Computed values

HISS predicts that near-interfacial V_N (H added) in Si3N4/Si(001) (in the amorphous Si3N4, 3.7 Å away from interface 1) (remark: one site in one model; one charge is only metastable; the passivant doesn't stay bonded at the defect; its depth differs with its charge; the same calculation in HSE06 missed its lab check) has a thermodynamic charge-state transition energy (+1/0) from the top of the silicon valence band of -0.34 eV.